Calculated properties

r²SCAN+U run on Sr2AlV2O9 (P21/m) finished: density = 3.98 g/cc, energy above the lowest-energy combination of other phases = 75 meV atom⁻¹
r²SCAN run on triclinic VSc2O4 (P-1) finished: density = 4.32 g/cc, energy above the lowest-energy combination of other phases = 62 meV atom⁻¹, cohesive energy E_c = 6.78 eV/atom
r²SCAN run on monoclinic Al2Ca4Sb2Se3 (C2/m), V_Se (q = 0) center finished: M_tot(with vacancy) − M_tot(pristine) = 0.00 Bohr magnetons
the study of a defect (r²SCAN, against HSE06's band edges, with one trapped carrier's self-interaction removed) run on hexagonal CdSe, Ag_Cd center finished: defect formation energy at mid-gap under the most favorable growth conditions = 0.62 eV
r²SCAN+rVV10 run on hexagonal Be2Zr (P6/mmm), (0001)-oriented surface finished: surface energy γ = 2.43 J/m2
r²SCAN run on orthorhombic ZnMg3S4 (Pmn21), (100)-oriented surface finished: surface energy γ = 0.60 J/m2
HSE06 run on monoclinic Ga29Ho15Sb (Cm) finished: density = 8.21 g/cc, energy above the lowest-energy combination of other phases = 22 meV atom⁻¹
r²SCAN run on hexagonal ZnCo3B2 (P6/mmm) finished: density = 7.52 g/cc, energy above the lowest-energy combination of other phases = 204 meV atom⁻¹, cohesive energy E_c = 4.68 eV/atom, N(E_F) = 0.28 per eV per atom